Calculations on the (110) surface of L10 FePd (P4/mmm) (3.8 Å film) with PBE yield a vacuum work function of 4.62 eV.